Simulation summary

## GdInN2(11-20) surface in No. 166, 5.2 Å film
PBE results
γ_surf: 1.74 J/m^2

## VMoC(100) surface in No. 119, 4.2 Å film
LDA results
remark: doubtful: it includes the strain energy of another functional's geometry
γ_surf: 2.61 J/m^2

## BaPd2SbBi in Pmm2, (010) surface, 7.3 Å film
r2SCAN results
remark: doubtful: it includes the strain energy of another functional's geometry
γ_surf: 0.70 J/m^2

## W2GeSi3(010) surface in No. 38, 9.1 Å film
PBEsol results
γ_surf: 2.34 J/m^2

## SiO2 in I-4, (110) surface, 18.8 Å film
PBE results
γ_surf: 1.59 J/m^2
expt.: SiO2 (phase not stated): mean surface energy 0.287 J/m² (surface free energy in vacuo)

## PdNiInSb(100) surface in No. 31, 5.5 Å film
r2SCAN results
γ_surf: 1.07 J/m^2

## HgGeSb2(11-20) surface in No. 160, 4.5 Å film
LDA results
γ_surf: 0.36 J/m^2

## NaCl-type yttrium antimonide(001) surface, 12.4 Å film
PET-OMAD-S (machine-learned potential) results
γ_surf: 0.62 J/m^2

## chalcopyrite copper indium diselenide(110) surface in No. 122, 4.2 Å film
MACE-MPA-0 (machine-learned potential) results
γ_surf: 0.32 J/m^2

## WMo2(010) surface in No. 12, 6.6 Å film
SevenNet-l3i5 (machine-learned potential) results
γ_surf: 2.62 J/m^2

## In3Ga2P5(100) surface in No. 119, 4.1 Å film
PBE results
γ_surf: 0.49 J/m^2

## TaW2N3(10-10) surface in No. 189, 4.3 Å film
PET-OMat-S (machine-learned potential) results
γ_surf: 1.98 J/m^2